Simulation summary

Compound & System & Theory & Remark & Hf 4f7/2 core-level binding energy (CLBE, from the surface's pre-adsorption vacuum level, aligned to one measured peak) [eV] \\
\hline
fluorinated monoclinic HfO2(001), with 7.6 bridging F per nm² & surface Hf atom (bonded to 5 O and 2 F, and to O of the adsorbate; 1.4 Å below the adsorbate-free surface's top heavy atom) beside reacted hexafluoroacetylacetone (enol) (split into C5HF6O2 (on Hf) and H (on O)), coverage 0.95 per nm² & r²SCAN ΔSCF on r²SCAN+rVV10 geometries & its lab check passed, but had no case like this; one of several forms of this termination; the surface is metastable, as it has a lower form; its calibration, in a metal, may not carry over; other products may be lower; less sure for a transition metal in a compound & 23.35 \\